Calculations on a Zn atom (bonded to 4 O; 4.00 Å from the defect) at interstitial H (charge -1; as H on metal; nearest metals Ga at 1.6 Å, Zn at 2.3 Å, Zn at 2.5 Å, In at 3.1 Å and Ga at 3.1 Å) in amorphous InGaZnO4 (cooled at 270 K/ps) with HSE06 on r2SCAN geometries (remark: such values missed their lab check; a learned potential made the glass; usually not the lowest form at this charge) yield a nuclear quadrupole coupling constant C_Q of ⁶⁷Zn of -20.1 MHz.